Calculated properties

## Ti(cyclo[CCHCHCHCH])(N(CH3)2)3 adsorbed on Si-terminated C49-TiSi2(021) (axes a < c < b)
rev-vdW-DF2 results
d(Ti_ads–Si_surf), shortest: 3.10 Å
d(N_ads–Si_surf), shortest: 1.92 Å
d(C_ads–Si_surf), shortest: 1.94 Å
d(C_ads–Ti_surf), shortest: 2.56 Å
length of the longest Ti-N bond within the adsorbed species: 2.22 Å
length of the longest C-N bond within the adsorbed species: 1.48 Å